crystal; symmetry; case; theory; remark; result
gaseous Ta((CH3)3CN)(N(CH3)2)3; -; -; PBE0-D3(BJ); -; "r_min(Ta–N) from the Ta center to the ligand 1.770 Å; longest center-to-ligand Ta-N distance 1.994 Å; intrinsic atomic orbital charge of the central Ta atom 1.39 e; central-atom Ta net charge from Bader charge analysis 2.56 e"
wz-AlN with a cation-site B concentration of 4.17%; -; (0001) film, +3% epitaxial strain, one Al46B2N48 SQS supercell; DFT-r2SCAN; the same calculation in r2SCAN+rVV10 missed its lab check; kt² 14.0 %
wurtzite GaN; P6_3mc; potassium on the gallium site, total magnetic moment 2 μB for q = 0 and 1 μB for q = -1; DD-r2SCAN + one-dimensional multiphonon theory with HSE06 coupling; "the spin is unsure; from an extrapolated curve; such values missed their lab check badly, and real capture can be far faster"; electron capture cross-section σn at 300 K via direct multiphonon emission, defect charge q = 0 before capture 3.2e-24 cm²
amorphous oxide of In and Zn in the atomic ratio 1:1; -; "12 O atoms (those within 4 Å of the defect) at an O vacancy (charge 0; the missing O was bonded to 2 In and 3 Zn; nearest metals Zn at 1.7 Å, In at 2.0 Å, Zn at 2.2 Å, Zn at 2.6 Å and In at 2.6 Å)"; DFT-r2SCAN; "not checked against measurements; a learned potential made the glass"; average O 1s XPS binding-energy shift (initial-state approximation, referenced to the same atoms without the defect) 0.05 eV
antimony-doped germanium (Fd-3m) with a substitutional dopant concentration of 6.8×10²⁰ cm⁻³ (1.56 at.%); -; periodic neutral impurities, r2SCAN lattice of the undoped host, spin-orbit coupling neglected, conduction band minimum taken at the L point; DFT-r2SCAN; not checked against measurements; "EF relative to the CB edge (undoped host, rigid bands, equal number of added electrons) 0.409 eV; N(EF) of the undoped host with rigid bands filled to the same electron concentration 4.4e+21 per eV per cm³"
the gas-phase addition MoO2F2 + SiH4 → MoO(SiH3)(OH)F2; -; -; PBE0-D3(BJ)//ωB97X-D3(BJ); not checked against measurements; enthalpy change from reactants to products at 298 K 36.6 kJ/mol
4H-SiC; P63mc; N on C's site next to interstitial F, 4H polytype, charge +1, spin 1/2, on the quasi-cubic site of C, about Cs symmetry, nucleus: C with 4 Si at 1.87 to 1.91 Å, 2.55 Å from the atom with the most spin, mean of 2 alike; PBEsol on HSE06 geometries; this charge is never the stable one; "¹³C Fermi contact term a 19.2 MHz; dipolar ¹³C hyperfine coupling constant T (A∥ = a_iso + 2T) 8.23 MHz; spin-up minus spin-down electron count in the atom's Voronoi cell 0.076 electrons"
NiSi; Pnma; free-standing (001) slab, 0.84 nm thick,, 12 atomic layers, Si termination top and bottom, bulk-truncated d12(Si–Ni) = 0.59 Å, ordered F adatoms (5.9 nm⁻²) on the top face only, 300 K, I ∥ [010]; PBEsol on rescaled r2SCAN geometries; not checked against measurements; "ballistic conductance per unit width 6.37 G₀/nm; Sharvin conductance per unit area 0.592 ×10¹⁵ S/m²; bulk-normalized ballistic conductance per area 1.02; conductivity ratio σ/σ_bulk assuming equal, constant relaxation times 0.851"
amorphous SiO2 with 4.1 × 10¹⁴ Si-CH3 groups/cm²; -; etch step (*O)3Si(CH3) + H2O(g) → (*O)3Si(OH) + CH4(g) (H2O replacing CH3), at the Si atom initially coordinated to three O at 1.62, 1.64 and 1.67 Å and one C at 1.85 Å, breaking the 1.85 Å bond, 1.45 nm² supercell; HSE06-D3(BJ)//r2SCAN+rVV10; "one patch of a glass that a learned potential made; one site of one small amorphous model"; "calculated electronic gap of the starting thin slab model, counting surface states 6.96 eV; slab HOMO energy vs. vacuum before the reaction step -7.94 eV; slab conduction band minimum (CBM) including surface states, relative to vacuum, before reaction -0.98 eV; calculated band gap of the thin slab at the transition state, including surface states 6.71 eV"
interstitial O in amorphous In-Ga-Zn oxide (In:Ga:Zn = 5:1:3); -; charge -1, with O bonded to Zn at 1.99 Å, In at 2.22 Å, In at 2.39 Å, In at 2.63 Å; DFT-r2SCAN; a learned potential made the glass; AIM charge q(O) of that atom -0.96 e
amorphous Al2O3 with 7.2 OH per nm²; -; reaction O-H* + Ru(tmm)(CO)3 → O-Ru(CO)3(tmm·H)* (Ru(tmm)(CO)3 = tricarbonyl(trimethylenemethane)ruthenium), 1.11 nm² cell, gas at 10 Pa; transition-state theory on rev-vdW-DF2//r2SCAN+rVV10; "this method missed its lab check on sticking probabilities; a lower path may exist; one patch of a glass that a learned potential made; the product can fall back, so it assumes a further step that takes 1 s; the slab has a lower form; with estimated vibrations"; "log10 of the net rate per site in s⁻¹ at 150 °C, ignoring competing reactions -11.9; log10 of the net rate per site in s⁻¹ at 250 °C, ignoring competing reactions -12.3; log10 of the net rate per site in s⁻¹ at 350 °C, ignoring competing reactions -12.6; log10 of the net rate per site in s⁻¹ at 450 °C, ignoring competing reactions -12.8"
vacant sulfur site in free-standing monolayer WS2 (2H polytype) with both in-plane lattice constants expanded by 4%; -; -; r2SCAN+rVV10; such values missed their lab check; "acceptor level (0/-) above Ev 1.21 eV; acceptor level (0/-) below Ec -0.19 eV; (0/-1) charge transition level relative to the vacuum level -4.48 eV"
amorphous SiCN:H with a hydrogen content of 39 at.% (simulation cell Si36N22C28H54); -; one Cl2 molecule, static geometry at the minimum-energy site of one simulation cell, centre 2.22 Å from the closest atom of the guest-free glass, closest contact Cl···H = 2.43 Å; r2SCAN+rVV10; "the glass is a bond-switching model; for the intact gas, which may also react with the glass"; "q_Bader(molecule) -0.18 e; intramolecular bond length 2.041 Å; maximum host-atom displacement 0.92 Å; glass strain energy 0.37 eV"
the gas-phase dissociation Zr(tBu)Cl3⁺ → ZrCl3 + tBu⁺; -; -; ωB97M-V//ωB97X-D3(BJ); not checked against measurements; dissociation energy D_0 1.09 eV
low-density amorphous structure of InGaZnO4 at 5.24 grams per cubic centimetre; -; O atom (neighbours Ga at 1.87 Å (which has 4 O), Zn at 1.90 Å (4 O), Zn at 1.91 Å (4 O)), quenched, defect-free, sample ID 4; r2SCAN ΔSCF; "not checked against measurements; a learned potential made the glass"; O 1s core-level binding energy shift relative to the O average in the defect-free film 0.10 eV
hcp Ru(0001) / 4 atomic planes of bcc Mo(110) / hcp Ru(0001) junction; -; stack listed bottom to top, 15:14:15 surface unit cells, maximum strain 1.8%, twist between close-packed rows of successive crystals 11° then 11°; DFT-r2SCAN; an idealized interface; "vertical distance between the facing atomic planes of Mo and the Ru below it 2.28 Å; minimum interatomic distance d_min(Ru–Mo) across the Ru(bottom)/Mo interface 2.45 Å"
SrHfO3 perovskite (1 Hf_Sr + 1 Sr vacancy per 8 f.u.); -; lowest arrangement found, stress-free, space group Pmm2, pseudocubic axes a ≤ b ≤ c; DFT-PBEsol; the same calculation in r2SCAN+rVV10 missed its lab check; "a-axis soft-mode frequency 46 cm⁻¹; frequency of the soft mode polarized along b 73 cm⁻¹; soft-mode frequency along the c axis 163 cm⁻¹; soft-mode dielectric strength normalised to the sum over all polar phonons (E ∥ a) 0.40; b-axis soft-mode contribution normalized to the b-axis ionic dielectric constant 0.15; soft-mode fraction of the ionic dielectric constant along c 0.10"
the reaction Al(CH3)2Cl* → Al(CH3)Cl* + CH3* on Mo(111); -; -; RPBE//rev-vdW-DF2; this method puts whole depositions too far uphill; ΔE_rxn (species adsorbed separately) 0.10 eV
reaction Ti(N(CH3)2)4(g) + 2 SiH3N(CH3)2(g) → TiSi2(s) + 6 CH3NCH2(g) + 6 H2(g); -; -; RPBE//rev-vdW-DF2; this method missed its lab check, putting depositions too far uphill; "electronic contribution to the reaction energy 6.36 eV; ΔG at 200 °C with each gas at 1 bar -0.43 eV; ΔG at 300 °C with each gas at 1 bar -1.60 eV; ΔG at 400 °C with each gas at 1 bar -2.79 eV"
gas-phase ion-pair formation e⁻ + Htriaz → (CH3)2CHNN⁻ (as loosely held pieces) + NHiPr⁺ (rearranged) + e⁻; -; parent molecule: 1,3-diisopropyltriazene; PBE0-D3(BJ)//ωB97X-D3(BJ); not checked against measurements; thermodynamic threshold (T = 0 K) 6.38 eV
Y-substituted Al0.75Sc0.25N in the layered hexagonal phase, kept flat, with Y at 16.7% cation-site occupancy; -; wz (0001) in-plane lattice, ε∥ = -3%, 1 SQS, Al28Sc12Y8N48; r2SCAN+rVV10; -; "volume per cation site 21.76 Å³; ratio of lattice constants c/a 1.463; (σxx + σyy)/2 with z along the plane normal, tensile positive -32.9 GPa"
a-In–Ga–Zn–O with cation ratio In:Ga:Zn = 1:1:4; -; "Zn atom (neighbours O at 1.90, 1.92, 1.94 and 2.12 Å; nearest metal Zn at 2.66 Å; 3.96 Å from the defect) at interstitial H (charge 0; as H on metal; nearest metals Zn at 1.7 Å, Zn at 2.0 Å, Zn at 3.0 Å, Zn at 3.2 Å and In at 3.3 Å)"; LAK on r2SCAN geometries; "a learned potential made the glass; the structure isn't a minimum in HSE06; this form is never the stable one in HSE06"; "local s spin magnetization inside the PAW sphere -0.002 electrons; α minus β p-electron population in the atom's PAW sphere -0.002 electrons; on-site d spin population (PAW sphere) 0.008 electrons"
monoclinic ZrO2; P2_1/c; osmium on the zirconium site, spin magnetic moments of 0 and 1 μB in charge states -2 and -3, respectively, metastable in charge state -2; DFT-r2SCAN; "a lower electronic state was found; one charge is never the lowest (negative U); such values missed their lab check"; "lattice relaxation energy in charge state -2, starting from the relaxed structure of charge state -3 0.76 eV; S (q = -2, from the q = -3 geometry) 18; energy of the effective phonon mode at charge -2, 1D configuration coordinate for the -2/-3 transition 33 meV; lattice relaxation energy in charge state -3, starting from the relaxed structure of charge state -2 0.79 eV; S (q = -3, from the q = -2 geometry) 18; energy of the effective phonon mode at charge -3, 1D configuration coordinate for the -2/-3 transition 35 meV"
HO2⁻ oxidation of the germanium–hydrogen bond of Ge(GeH3)F2-H, a cluster representing germanium, in aqueous medium; -; 3 extra explicit H2O, [etchant] = 1 M, multistep oxidation pathway; LC-ωPBE-D3(BJ)/SMD//B3LYP-D4; "this method missed its lab check; no saddle was found, so a constrained structure stands in for it"; Gibbs free energy of the first transition state (Ge-O bond formation) relative to the separated reactants at 25 °C 19.9 kJ/mol